Crystal & Space group & Case & Theory & Substitution energy [eV] \\
\hline
AuCu & R$\bar{3}$m, #166 & Ni$_\text{Au}$, 1 in every 16 substituted & HSE06 hybrid DFT & 0.43 \\
W$_{2}$TiSi$_{2}$C$_{5}$ & P3m1, #156 & Al$_\text{Si}$ (site 2 of 2), 1 in every 8 substituted & MACE-MPA-0 (machine-learned potential) & 0.20 \\
Cu2HgSnTe4 & I-42m & Co substituting for Hg, 1 in 4 & r2SCAN+rVV10 & 0.39 \\
Ga$_{4}$Al$_{2}$BP$_{7}$ & R3m, #160 & Cd$_\text{Ga}$ (site 4 of 4), 1 in every 16 substituted & r2SCAN meta-GGA & 1.90 \\